Relaxed structures from a DFT study of the reaction Si-H* + Fe(iPr-amd)2 → Si-Fe(iPr-amd)* + HiPr-amd (ligand exchange on a hydrogen-ended surface; iPr-amd = N,N'-diisopropylacetamidinato) on Si(100)-(2×1), with one H on each dimer atom

They can include metastable forms and reference structures, such as a clean host or a free molecule. Learned potentials proposed many of the starting structures, and made any amorphous part.

A molecule (C16FeH34N4, net moment 4 μB), relaxed in r2SCAN+rVV10:
55
C16FeH34N4
Fe -0.012 -0.003 -0.045
C 1.035 0.371 -3.535
C 1.562 1.421 -2.567
C 3.055 1.222 -2.307
N 0.804 1.327 -1.338
C 0.741 2.286 -0.417
C 1.216 3.698 -0.614
N 0.208 1.852 0.723
C -0.206 2.728 1.798
C -0.077 1.977 3.116
C -1.644 3.203 1.583
H 1.141 -0.624 -3.095
H 1.584 0.394 -4.478
H -0.024 0.536 -3.74
H 1.417 2.408 -3.03
H 3.63 1.269 -3.235
H 3.44 1.983 -1.625
H 3.219 0.245 -1.846
H 2.016 3.927 0.093
H 1.589 3.863 -1.621
H 0.406 4.403 -0.423
H 0.449 3.61 1.84
H -0.402 2.595 3.956
H -0.697 1.077 3.088
H 0.955 1.667 3.285
H -2.311 2.338 1.548
H -1.97 3.861 2.392
H -1.745 3.74 0.638
C -2.878 -0.727 -2.208
C -2.707 -1.642 -1.004
C -3.779 -1.364 0.051
N -1.38 -1.438 -0.462
C -0.761 -2.29 0.353
C -1.211 -3.697 0.625
N 0.317 -1.75 0.916
C 1.309 -2.515 1.643
C 2.372 -3.062 0.689
C 1.941 -1.615 2.696
H -3.871 -0.838 -2.648
H -2.748 0.315 -1.902
H -2.129 -0.949 -2.968
H -2.821 -2.679 -1.351
H -3.668 -2.03 0.909
H -3.681 -0.336 0.408
H -4.783 -1.495 -0.36
H -0.414 -4.404 0.39
H -1.446 -3.818 1.684
H -2.091 -3.961 0.045
H 0.832 -3.362 2.156
H 3.13 -3.636 1.225
H 2.862 -2.231 0.176
H 1.925 -3.706 -0.072
H 2.396 -0.747 2.211
H 1.188 -1.251 3.396
H 2.715 -2.145 3.254

A slab (C16FeH58N4Si56, net moment 4 μB), relaxed in r2SCAN+rVV10 with the first 32 atoms held:
135
Lattice="10.8715 0 0 0 10.8715 0 0 0 30" pbc="T T F"
H 0.806 0.806 6.005
H 6.239 0.804 6
H 1.912 1.912 6.005
H 7.35 1.914 6
H 3.524 3.524 6.005
H 8.957 3.522 6
H 4.63 4.63 6.005
H 10.068 4.632 6
H 0.804 6.239 6
H 6.242 6.242 6.005
H 7.348 7.348 6.005
H 1.914 7.35 6
H 3.522 8.957 6
H 8.959 8.959 6.005
H 4.632 10.068 6
H 10.066 10.066 6.005
Si 0 0 6.928
Si 5.436 0 6.928
Si 2.718 2.718 6.928
Si 8.154 2.718 6.928
Si 0 5.436 6.928
Si 5.436 5.436 6.928
Si 2.718 8.154 6.928
Si 8.154 8.154 6.928
Si 4.077 1.359 8.287
Si 9.513 1.359 8.287
Si 1.359 4.077 8.287
Si 6.795 4.077 8.287
Si 4.077 6.795 8.287
Si 9.513 6.795 8.287
Si 1.359 9.513 8.287
Si 6.795 9.513 8.287
Si 8.133 0.022 9.644
Si 5.459 2.696 9.641
Si 10.849 2.739 9.645
Si 8.176 5.413 9.642
Si 2.693 5.463 9.643
Si 0.025 8.131 9.643
Si 5.41 8.177 9.644
Si 2.74 10.846 9.643
Si 1.357 1.353 10.919
Si 4.077 4.079 10.911
Si 6.794 6.794 10.916
Si 9.52 9.514 10.919
Si 6.794 1.359 11.079
Si 9.514 4.08 11.082
Si 1.361 6.801 11.087
Si 4.069 9.508 11.087
Si 2.719 2.719 12.221
Si 5.433 5.436 12.231
Si 8.159 8.151 12.225
Si 0.006 10.865 12.247
Si 5.431 -0.001 12.474
Si 8.155 2.718 12.477
Si 0.001 5.443 12.483
Si 2.712 8.156 12.504
Si 9.586 1.288 13.722
Si 3.999 1.436 13.712
Si 1.438 4.003 13.71
Si 6.719 4.149 13.716
Si 4.151 6.711 13.734
Si 9.44 6.878 13.727
Si 6.872 9.439 13.703
Si 1.278 9.589 13.763
Si 2.209 0.534 14.948
Si 0.502 2.228 14.933
Si 4.936 3.214 14.934
Si 3.229 4.906 14.942
Si 7.65 5.937 14.93
Si 5.957 7.648 14.921
Si 8.646 10.373 14.934
Si 10.34 8.669 14.969
H 0.131 2.621 16.323
H 5.314 2.833 16.329
H 2.841 5.235 16.342
H 8.014 5.555 16.329
H 5.606 8.052 16.313
H 8.243 10.757 16.321
H 2.604 0.22 16.352
H 3.293 7.873 16.35
H 10.651 8.293 16.379
H 2.137 9.024 17.049
H 10.641 5.751 17.213
H 1.877 7.291 17.247
C 2.642 8.07 17.204
H 7.635 7.716 17.68
H 10.526 0.798 18.049
H 4.786 6.486 17.986
H 10.369 4.237 18.096
C 10.602 5.298 18.207
H 4.204 8.87 18.427
C 3.419 8.1 18.511
H 7.142 9.181 18.54
H 8.242 10.848 18.496
H 8.592 5.915 18.588
C 7.661 8.23 18.643
H 0.722 5.388 18.66
C 4.089 6.753 18.786
H 9.558 2.03 18.882
H 3.327 5.972 18.854
C 10.017 1.044 18.984
C 9.568 6 19.082
C 9.08 8.406 19.102
N 9.933 7.393 19.233
H 7.107 7.608 19.35
C 8.974 10.858 19.315
N 9.636 9.575 19.415
N 2.473 8.444 19.549
H 4.638 6.769 19.73
H 10.771 1.091 19.774
Fe 0.497 8.649 19.92
H 9.215 4.272 20.359
H 4.892 9.187 20.384
H 7.75 1.299 20.548
C 9.472 5.33 20.452
C 8.237 0.323 20.612
C 2.782 8.958 20.737
H 7.477 10.442 20.834
H 10.432 5.409 20.969
H 8.716 5.818 21.071
C 4.185 9.208 21.211
H 8.945 0.341 21.445
N 1.697 9.226 21.457
H 4.261 10.171 21.716
H 4.482 8.439 21.928
H 2.446 0.845 22.236
H 0.691 0.699 22.343
C 1.633 0.396 22.808
C 1.734 9.742 22.81
H 10.507 9.371 23.113
H 2.677 9.455 23.298
H 0.675 8.04 23.628
C 0.585 9.126 23.598
H 1.661 0.796 23.825
H 0.559 9.506 24.621

A slab (C16FeH58N4Si56, net moment 4 μB), relaxed in r2SCAN+rVV10 with the first 32 atoms held:
135
Lattice="10.8715 0 0 0 10.8715 0 0 0 30" pbc="T T F"
H 0.806 0.806 6.005
H 6.239 0.804 6
H 1.912 1.912 6.005
H 7.35 1.914 6
H 3.524 3.524 6.005
H 8.957 3.522 6
H 4.63 4.63 6.005
H 10.068 4.632 6
H 0.804 6.239 6
H 6.242 6.242 6.005
H 7.348 7.348 6.005
H 1.914 7.35 6
H 3.522 8.957 6
H 8.959 8.959 6.005
H 4.632 10.068 6
H 10.066 10.066 6.005
Si 0 0 6.928
Si 5.436 0 6.928
Si 2.718 2.718 6.928
Si 8.154 2.718 6.928
Si 0 5.436 6.928
Si 5.436 5.436 6.928
Si 2.718 8.154 6.928
Si 8.154 8.154 6.928
Si 4.077 1.359 8.287
Si 9.513 1.359 8.287
Si 1.359 4.077 8.287
Si 6.795 4.077 8.287
Si 4.077 6.795 8.287
Si 9.513 6.795 8.287
Si 1.359 9.513 8.287
Si 6.795 9.513 8.287
Si 8.132 0.021 9.644
Si 5.46 2.693 9.643
Si 10.849 2.74 9.643
Si 8.176 5.414 9.642
Si 2.694 5.459 9.642
Si 0.022 8.131 9.644
Si 5.411 8.179 9.642
Si 2.742 10.849 9.643
Si 1.36 1.357 10.918
Si 4.076 4.075 10.912
Si 6.794 6.799 10.915
Si 9.512 9.512 10.922
Si 6.795 1.355 11.084
Si 9.51 4.075 11.08
Si 1.358 6.796 11.082
Si 4.079 9.517 11.085
Si 2.719 2.719 12.229
Si 5.435 5.436 12.221
Si 8.148 8.156 12.237
Si 0.003 10.87 12.234
Si 5.439 -0.001 12.492
Si 8.155 2.713 12.482
Si 10.868 5.435 12.477
Si 2.718 8.158 12.479
Si 9.591 1.279 13.724
Si 4.001 1.439 13.727
Si 1.431 4.002 13.715
Si 6.716 4.153 13.71
Si 4.154 6.721 13.711
Si 9.433 6.866 13.718
Si 6.874 9.437 13.743
Si 1.285 9.586 13.729
Si 2.21 0.511 14.94
Si 0.509 2.212 14.936
Si 4.915 3.249 14.926
Si 3.213 4.944 14.928
Si 7.648 5.929 14.935
Si 5.944 7.632 14.939
Si 10.366 8.649 14.939
Si 8.676 10.361 14.951
H 2.595 0.147 16.336
H 0.142 2.597 16.329
H 5.281 2.921 16.333
H 2.843 5.32 16.326
H 8.023 5.524 16.322
H 5.543 7.984 16.336
H 10.733 8.246 16.328
H 8.339 10.746 16.351
H 5.943 1.108 17.14
H 5.749 10.221 17.169
H 7.651 2.439 17.29
C 5.888 0.236 17.788
H 8.127 7.588 17.839
H 0.824 9.612 17.911
H 3.174 9.515 18.14
H 9.043 4.242 18.244
H 1.744 7.367 18.232
H 9.94 2.709 18.259
H 5.001 0.34 18.418
C 7.793 2.474 18.384
H 5.966 8.659 18.458
C 7.125 0.115 18.626
H 6.514 4.213 18.582
C 9.079 3.237 18.671
H 5.662 2.687 18.832
H 7.14 6.504 18.839
C 7.69 7.447 18.831
N 7.945 1.13 18.91
H 0.09 7.47 18.856
C 1.172 9.344 18.916
H 2.628 0.078 19.018
C 6.604 3.209 19.005
C 1.113 7.818 19.003
C 2.61 9.857 19.012
N 7.559 9.839 19.142
C 6.786 8.62 19.187
H 8.508 7.377 19.553
H 9.222 3.324 19.751
N 0.217 9.989 19.803
Fe 9.213 10.746 19.847
H 3.133 9.493 19.897
H 1.459 7.456 19.974
H 6.75 3.299 20.084
H 5.572 7.525 20.625
C 6.172 8.437 20.576
H 5.537 9.288 20.832
C 0.356 10.213 21.11
H 6.966 8.372 21.325
H 1.919 8.824 21.619
N 10.176 10.865 21.608
H 2.331 10.515 21.877
C 1.525 9.782 21.95
H 8.16 1.398 22.613
H 10.5 2.426 22.734
C 10 0.346 23.001
H 1.243 9.702 22.999
H 7.938 10.561 22.998
C 8.516 0.581 23.247
H 1.007 1.428 23.204
C 10.812 1.59 23.364
H 10.323 10.391 23.652
H 8.327 0.844 24.289
H 10.66 1.867 24.41

A slab (C16FeH58N4Si56, net moment 4 μB), relaxed in r2SCAN+rVV10 with the first 32 atoms held:
135
Lattice="10.8715 0 0 0 10.8715 0 0 0 30" pbc="T T F"
H 0.806 0.806 6.005
H 6.239 0.804 6
H 1.912 1.912 6.005
H 7.35 1.914 6
H 3.524 3.524 6.005
H 8.957 3.522 6
H 4.63 4.63 6.005
H 10.068 4.632 6
H 0.804 6.239 6
H 6.242 6.242 6.005
H 7.348 7.348 6.005
H 1.914 7.35 6
H 3.522 8.957 6
H 8.959 8.959 6.005
H 4.632 10.068 6
H 10.066 10.066 6.005
Si 0 0 6.928
Si 5.436 0 6.928
Si 2.718 2.718 6.928
Si 8.154 2.718 6.928
Si 0 5.436 6.928
Si 5.436 5.436 6.928
Si 2.718 8.154 6.928
Si 8.154 8.154 6.928
Si 4.077 1.359 8.287
Si 9.513 1.359 8.287
Si 1.359 4.077 8.287
Si 6.795 4.077 8.287
Si 4.077 6.795 8.287
Si 9.513 6.795 8.287
Si 1.359 9.513 8.287
Si 6.795 9.513 8.287
Si 8.132 0.024 9.643
Si 5.46 2.696 9.643
Si 10.846 2.74 9.645
Si 8.177 5.409 9.643
Si 2.696 5.461 9.642
Si 0.026 8.132 9.642
Si 5.412 8.175 9.644
Si 2.737 10.85 9.645
Si 1.353 1.357 10.922
Si 4.079 4.081 10.915
Si 6.793 6.788 10.916
Si 9.518 9.517 10.915
Si 6.798 1.362 11.083
Si 9.509 4.073 11.088
Si 1.362 6.797 11.083
Si 4.074 9.513 11.082
Si 10.866 0.001 12.249
Si 2.717 2.724 12.223
Si 5.436 5.433 12.243
Si 8.159 8.15 12.216
Si 5.436 0.002 12.474
Si 8.152 2.714 12.498
Si 0.001 5.436 12.478
Si 2.718 8.155 12.489
Si 4.001 1.441 13.707
Si 1.435 4.004 13.718
Si 6.713 4.146 13.742
Si 4.155 6.724 13.733
Si 9.44 6.872 13.713
Si 6.875 9.433 13.697
Si 1.283 9.586 13.738
Si 9.582 1.28 13.751
Si 2.216 0.52 14.927
Si 0.518 2.215 14.942
Si 4.909 3.223 14.949
Si 3.218 4.935 14.945
Si 7.652 5.949 14.931
Si 5.96 7.653 14.928
Si 10.359 8.654 14.949
Si 8.645 10.346 14.945
H 2.603 0.187 16.324
H 0.198 2.589 16.349
H 5.247 2.81 16.342
H 2.836 5.315 16.341
H 8.034 5.606 16.333
H 5.64 8.055 16.324
H 10.722 8.263 16.346
H 8.214 10.664 16.336
H 7.596 2.308 16.366
H 3.536 9.015 16.848
H 8.878 3.415 16.893
C 8.18 2.645 17.225
H 8.758 1.793 17.59
H 2.317 8.126 17.779
H 6.719 4.033 17.91
C 3.192 8.775 17.856
H 9.848 10.445 17.966
H 4.59 7.197 18.107
H 2.057 1.379 18.191
C 7.272 3.175 18.322
H 4.434 4.218 18.281
H 2.89 9.71 18.335
H 7.941 6.984 18.423
N 6.345 2.135 18.73
C 4.302 8.109 18.653
H 6.285 6.495 18.794
N 5.43 9.017 18.754
Fe 6.015 0.12 18.959
H 2.107 2.926 19.036
C 6.674 8.61 18.992
C 7.089 7.169 19.08
N 7.541 9.616 19.12
C 9.836 10.452 19.057
C 2.013 1.848 19.175
C 5.124 2.414 19.193
H 8.8 4.46 19.187
C 4.622 3.83 19.287
H 9.257 8.416 19.264
H 9.521 0.573 19.39
H 10.855 10.279 19.413
N 4.439 1.32 19.51
C 8.112 3.671 19.503
H 1.025 1.655 19.6
C 8.892 9.394 19.607
H 5.373 4.472 19.749
H 8.698 2.844 19.911
H 3.704 3.908 19.856
H 2.954 7.011 19.961
C 3.806 7.693 20.038
C 3.103 1.271 20.084
H 7.405 6.916 20.095
H 2.888 0.199 20.169
H 7.486 4.063 20.307
H 4.595 7.194 20.606
H 3.495 8.576 20.602
C 8.921 9.407 21.137
C 3.032 1.825 21.51
H 3.176 2.906 21.547
H 9.931 9.231 21.514
H 8.579 10.379 21.5
H 8.26 8.644 21.553
H 2.057 1.606 21.951
H 3.802 1.363 22.13

A slab (C16FeH58N4Si56, net moment 4 μB), relaxed in r2SCAN+rVV10 with the first 32 atoms held:
135
Lattice="10.8715 0 0 0 10.8715 0 0 0 30" pbc="T T F"
H 0.806 0.806 6.006
H 6.239 0.804 6
H 1.912 1.912 6.006
H 7.35 1.914 6
H 3.524 3.524 6.006
H 8.957 3.522 6
H 4.63 4.63 6.006
H 10.068 4.632 6
H 0.804 6.239 6
H 6.242 6.242 6.006
H 7.348 7.348 6.006
H 1.914 7.35 6
H 3.522 8.957 6
H 8.959 8.959 6.006
H 4.632 10.068 6
H 10.066 10.066 6.006
Si 0 0 6.928
Si 5.436 0 6.928
Si 2.718 2.718 6.928
Si 8.154 2.718 6.928
Si 0 5.436 6.928
Si 5.436 5.436 6.928
Si 2.718 8.154 6.928
Si 8.154 8.154 6.928
Si 4.077 1.359 8.287
Si 9.513 1.359 8.287
Si 1.359 4.077 8.287
Si 6.795 4.077 8.287
Si 4.077 6.795 8.287
Si 9.513 6.795 8.287
Si 1.359 9.513 8.287
Si 6.795 9.513 8.287
Si 8.133 0.024 9.644
Si 5.459 2.697 9.644
Si 10.845 2.741 9.643
Si 8.176 5.41 9.644
Si 2.696 5.462 9.643
Si 0.027 8.131 9.643
Si 5.413 8.175 9.644
Si 2.739 10.849 9.644
Si 1.352 1.358 10.916
Si 4.08 4.084 10.919
Si 6.792 6.788 10.919
Si 9.519 9.514 10.916
Si 6.796 1.361 11.083
Si 9.508 4.072 11.087
Si 1.363 6.798 11.085
Si 4.077 9.512 11.082
Si -0.001 0.001 12.243
Si 2.713 2.724 12.218
Si 8.159 8.148 12.218
Si 5.437 5.436 12.251
Si 5.437 0.001 12.476
Si 8.15 2.714 12.497
Si 0 5.435 12.475
Si 2.723 8.157 12.492
Si 9.582 1.277 13.742
Si 3.994 1.441 13.7
Si 1.43 4.003 13.714
Si 6.715 4.146 13.749
Si 4.157 6.728 13.745
Si 9.441 6.867 13.713
Si 6.879 9.432 13.701
Si 1.291 9.594 13.735
Si 2.215 0.529 14.935
Si 0.505 2.219 14.94
Si 4.902 3.22 14.941
Si 3.212 4.932 14.941
Si 7.657 5.945 14.945
Si 5.967 7.654 14.94
Si 10.371 8.65 14.935
Si 8.659 10.339 14.941
H 2.624 0.202 16.328
H 0.143 2.604 16.336
H 5.215 2.797 16.335
H 2.823 5.295 16.34
H 8.041 5.593 16.348
H 5.656 8.075 16.334
H 10.747 8.259 16.326
H 8.249 10.658 16.336
H 7.449 2.075 16.582
H 3.41 8.853 16.662
H 8.695 3.179 17.199
H 2.196 7.77 17.368
C 7.941 2.442 17.485
C 2.974 8.501 17.599
H 6.437 3.883 17.934
H 4.488 7.053 17.93
H 8.449 1.595 17.955
H 2.508 9.359 18.09
H 4.115 4.158 18.21
H 1.539 0.811 18.309
H 9.262 8.61 18.267
H 1.811 2.552 18.376
C 6.93 3.042 18.448
H 9.467 10.353 18.408
C 4.043 7.891 18.491
H 6.179 6.454 18.731
N 5.946 2.034 18.807
N 5.057 8.889 18.786
C 1.576 1.673 18.98
H 7.815 7.066 19.002
C 9.449 9.419 18.975
Fe 5.501 0.029 19.094
C 4.716 2.367 19.197
C 4.235 3.79 19.234
C 6.283 8.56 19.19
C 6.777 7.147 19.321
H 0.582 1.81 19.415
H 8.355 4.385 19.39
H 10.439 9.268 19.417
N 3.964 1.315 19.515
H 2.666 6.568 19.527
N 7.039 9.616 19.484
C 7.651 3.6 19.679
H 3.279 3.89 19.741
H 4.96 4.439 19.724
C 3.424 7.318 19.767
C 2.626 1.443 20.067
C 8.369 9.481 20.056
H 8.209 2.805 20.177
H 2.293 10.193 20.202
H 2.953 8.114 20.347
H 8.572 0.717 20.423
H 6.952 4.017 20.405
H 4.181 6.849 20.399
H 6.731 6.825 20.365
H 8.426 8.559 20.651
H 2.593 2.293 20.765
C 2.298 0.189 20.864
C 8.623 10.656 20.99
H 1.314 0.272 21.328
H 9.611 10.583 21.448
H 3.042 0.016 21.643
H 7.87 10.7 21.778

A slab (C8FeH40N2Si56, net moment 2 μB), relaxed in r2SCAN+rVV10 with the first 32 atoms held:
107
Lattice="10.8715 0 0 0 10.8715 0 0 0 30" pbc="T T F"
H 0.806 0.806 6.005
H 6.239 0.804 6
H 1.912 1.912 6.005
H 7.35 1.914 6
H 3.524 3.524 6.005
H 8.957 3.522 6
H 4.63 4.63 6.005
H 10.068 4.632 6
H 0.804 6.239 6
H 6.242 6.242 6.005
H 7.348 7.348 6.005
H 1.914 7.35 6
H 3.522 8.957 6
H 8.959 8.959 6.005
H 4.632 10.068 6
H 10.066 10.066 6.005
Si 0 0 6.928
Si 5.436 0 6.928
Si 2.718 2.718 6.928
Si 8.154 2.718 6.928
Si 0 5.436 6.928
Si 5.436 5.436 6.928
Si 2.718 8.154 6.928
Si 8.154 8.154 6.928
Si 4.077 1.359 8.287
Si 9.513 1.359 8.287
Si 1.359 4.077 8.287
Si 6.795 4.077 8.287
Si 4.077 6.795 8.287
Si 9.513 6.795 8.287
Si 1.359 9.513 8.287
Si 6.795 9.513 8.287
Si 8.135 0.019 9.64
Si 5.456 2.713 9.642
Si 10.848 2.734 9.644
Si 8.177 5.401 9.644
Si 2.7 5.464 9.642
Si 0.033 8.133 9.647
Si 5.412 8.173 9.643
Si 2.724 10.851 9.645
Si 1.34 1.351 10.937
Si 4.082 4.101 10.932
Si 6.794 6.784 10.914
Si 9.519 9.512 10.921
Si 6.794 1.368 11.057
Si 9.51 4.056 11.086
Si 1.388 6.807 11.088
Si 4.057 9.507 11.07
Si 2.722 2.72 12.218
Si 8.168 8.129 12.215
Si 5.441 5.462 12.273
Si 10.845 10.867 12.277
Si 5.408 0.022 12.42
Si 0.024 5.427 12.441
Si 8.153 2.679 12.495
Si 2.741 8.163 12.529
Si 6.871 9.491 13.609
Si 3.998 1.435 13.71
Si 1.441 4.01 13.693
Si 6.717 4.116 13.717
Si 9.475 6.846 13.675
Si 9.531 1.231 13.804
Si 4.207 6.765 13.823
Si 1.28 9.592 13.76
Si 2.195 0.553 14.933
Si 0.489 2.239 14.917
Si 4.908 3.222 14.935
Si 3.223 4.928 14.937
Si 7.724 5.875 14.886
Si 6.157 7.67 14.944
Si 10.347 8.627 14.931
Si 8.591 10.255 15.003
H 3.111 8.033 15.958
Fe 6.556 9.685 16.115
H 2.577 0.29 16.348
H 7.492 2.524 16.265
H 0.197 2.649 16.325
H 5.229 2.859 16.347
H 2.826 5.224 16.347
H 8.103 5.534 16.293
H 10.7 8.198 16.318
H 6.957 8.147 16.392
H 8.913 1.547 16.655
H 2.103 9.144 16.883
C 2.79 8.305 16.965
C 8.097 2.13 17.082
N 4.842 9.662 17.19
N 6.409 0.339 17.318
H 5.053 6.821 17.348
H 2.247 7.457 17.386
H 8.538 2.969 17.622
C 3.987 8.657 17.831
C 5.401 10.603 17.95
C 7.276 1.277 18.029
C 4.767 7.402 18.229
H 8.838 10.733 18.449
H 6.621 1.958 18.587
H 5.679 7.654 18.774
H 3.594 9.09 18.756
H 4.144 6.762 18.858
C 8.205 0.557 19.007
C 4.96 0.044 19.353
H 3.876 0.167 19.378
H 8.849 1.272 19.523
H 5.419 0.954 19.725
H 7.652 10.859 19.756
H 5.214 10.102 20.035

A slab (C8FeH40N2Si56, net moment 2 μB), relaxed in r2SCAN+rVV10 with the first 32 atoms held:
107
Lattice="10.8715 0 0 0 10.8715 0 0 0 30" pbc="T T F"
H 0.806 0.806 6.005
H 6.239 0.804 6
H 1.912 1.912 6.005
H 7.35 1.914 6
H 3.524 3.524 6.005
H 8.957 3.522 6
H 4.63 4.63 6.005
H 10.068 4.632 6
H 0.804 6.239 6
H 6.242 6.242 6.005
H 7.348 7.348 6.005
H 1.914 7.35 6
H 3.522 8.957 6
H 8.959 8.959 6.005
H 4.632 10.068 6
H 10.066 10.066 6.005
Si 0 0 6.928
Si 5.436 0 6.928
Si 2.718 2.718 6.928
Si 8.154 2.718 6.928
Si 0 5.436 6.928
Si 5.436 5.436 6.928
Si 2.718 8.154 6.928
Si 8.154 8.154 6.928
Si 4.077 1.359 8.287
Si 9.513 1.359 8.287
Si 1.359 4.077 8.287
Si 6.795 4.077 8.287
Si 4.077 6.795 8.287
Si 9.513 6.795 8.287
Si 1.359 9.513 8.287
Si 6.795 9.513 8.287
Si 5.46 2.693 9.646
Si 10.848 2.743 9.636
Si 8.176 5.412 9.639
Si 2.693 5.46 9.645
Si 0.016 8.136 9.65
Si 5.413 8.176 9.64
Si 2.746 10.847 9.637
Si 8.133 0.019 9.651
Si 1.366 1.364 10.899
Si 4.076 4.077 10.918
Si 6.795 6.794 10.911
Si 9.51 9.512 10.943
Si 6.793 1.356 11.09
Si 9.51 4.073 11.076
Si 1.354 6.798 11.086
Si 4.08 9.514 11.079
Si 0.012 0.021 12.228
Si 2.716 2.716 12.228
Si 5.435 5.439 12.226
Si 8.138 8.148 12.253
Si 8.157 2.718 12.484
Si 10.868 5.425 12.479
Si 2.723 8.157 12.48
Si 5.433 10.866 12.494
Si 9.594 1.286 13.723
Si 3.996 1.437 13.726
Si 1.434 3.999 13.72
Si 6.713 4.152 13.718
Si 4.155 6.722 13.721
Si 9.419 6.833 13.731
Si 1.309 9.616 13.714
Si 6.868 9.443 13.751
Si 10.29 8.737 14.773
Si 4.918 3.234 14.933
Si 3.218 4.937 14.932
Si 8.658 10.385 14.942
Si 2.21 0.525 14.96
Si 0.5 2.223 14.95
Si 7.623 5.932 14.956
Si 5.933 7.647 14.957
H 0.127 2.608 16.347
H 5.282 2.868 16.334
H 2.841 5.312 16.33
H 7.98 5.526 16.349
H 10.594 8.427 16.336
H 2.589 0.137 16.354
H 5.542 7.991 16.358
H 6.331 10.823 16.706
H 8.061 1.827 16.829
Fe 9.599 9.611 16.972
H 9.844 6.369 17.681
C 6.178 0.036 17.785
C 7.86 1.904 17.902
H 5.351 0.728 17.959
H 7.063 2.634 18.046
H 1.24 7.503 17.96
H 5.892 9.922 18.158
N 8.567 10.491 18.307
H 8.767 2.265 18.389
C 7.454 0.543 18.452
C 9.695 6.423 18.762
N 9.951 8.873 18.76
H 8.621 6.498 18.947
C 1.066 7.523 19.038
H 10.06 5.492 19.202
C 8.854 9.51 19.168
C 10.445 7.628 19.324
H 7.26 0.655 19.528
H 1.477 6.606 19.464
H 1.602 8.378 19.452
H 6.988 9.126 20.14
H 10.309 7.657 20.413
C 8.046 9.2 20.391
H 8.363 8.272 20.858
H 8.152 10.008 21.119

A slab (C8FeH40N2Si56, net moment 2 μB), relaxed in r2SCAN+rVV10 with the first 32 atoms held:
107
Lattice="10.8715 0 0 0 10.8715 0 0 0 30" pbc="T T F"
H 0.806 0.806 6.005
H 6.239 0.804 6
H 1.912 1.912 6.005
H 7.35 1.914 6
H 3.524 3.524 6.005
H 8.957 3.522 6
H 4.63 4.63 6.005
H 10.068 4.632 6
H 0.804 6.239 6
H 6.242 6.242 6.005
H 7.348 7.348 6.005
H 1.914 7.35 6
H 3.522 8.957 6
H 8.959 8.959 6.005
H 4.632 10.068 6
H 10.066 10.066 6.005
Si 0 0 6.928
Si 5.436 0 6.928
Si 2.718 2.718 6.928
Si 8.154 2.718 6.928
Si 0 5.436 6.928
Si 5.436 5.436 6.928
Si 2.718 8.154 6.928
Si 8.154 8.154 6.928
Si 4.077 1.359 8.287
Si 9.513 1.359 8.287
Si 1.359 4.077 8.287
Si 6.795 4.077 8.287
Si 4.077 6.795 8.287
Si 9.513 6.795 8.287
Si 1.359 9.513 8.287
Si 6.795 9.513 8.287
Si 5.461 2.694 9.646
Si 10.849 2.741 9.64
Si 8.178 5.408 9.637
Si 2.694 5.461 9.645
Si 0.018 8.137 9.65
Si 5.411 8.177 9.636
Si 2.742 10.849 9.64
Si 8.135 0.02 9.651
Si 1.36 1.359 10.911
Si 4.077 4.077 10.918
Si 6.789 6.787 10.898
Si 9.514 9.515 10.943
Si 6.798 1.36 11.09
Si 9.511 4.073 11.079
Si 1.356 6.799 11.086
Si 4.081 9.515 11.076
Si 2.716 2.718 12.227
Si 5.438 5.438 12.228
Si 8.132 8.142 12.227
Si 0.006 0.016 12.253
Si 8.16 2.72 12.494
Si 10.869 5.429 12.48
Si 2.729 8.157 12.479
Si 5.436 10.868 12.486
Si 4.002 1.44 13.72
Si 1.432 3.998 13.721
Si 6.717 4.157 13.726
Si 4.156 6.72 13.721
Si 9.409 6.843 13.712
Si 6.869 9.431 13.724
Si 1.321 9.606 13.73
Si 9.583 1.286 13.752
Si 10.288 8.735 14.769
Si 4.92 3.235 14.934
Si 3.218 4.935 14.932
Si 8.641 10.368 14.943
Si 2.22 0.53 14.958
Si 0.507 2.221 14.957
Si 7.629 5.944 14.96
Si 5.931 7.654 14.951
H 5.289 2.872 16.335
H 2.842 5.313 16.33
H 5.546 8.026 16.347
H 10.598 8.422 16.329
H 2.623 0.17 16.351
H 0.163 2.615 16.358
H 8.018 5.564 16.354
H 8.237 1.818 16.739
H 6.34 0.109 16.841
Fe 9.413 9.413 16.97
H 1.777 9.121 17.675
C 8.146 1.964 17.819
C 6.264 0.297 17.916
H 0.61 6.863 17.929
H 7.458 2.794 17.994
H 5.539 1.098 18.07
H 9.13 2.241 18.201
N 8.542 10.439 18.317
H 5.895 10.259 18.392
C 7.627 0.686 18.472
N 10.146 9.037 18.754
C 1.728 9.253 18.759
C 0.591 7.026 19.01
H 1.673 10.325 18.961
H 2.653 8.864 19.191
C 9.517 10.132 19.178
C 0.51 8.517 19.312
H 10.597 6.501 19.416
H 1.499 6.593 19.433
H 7.515 0.87 19.55
H 9.916 1.105 20.184
C 9.827 0.044 20.417
H 0.485 8.641 20.403
H 10.747 10.579 20.885
H 9.012 10.807 21.138
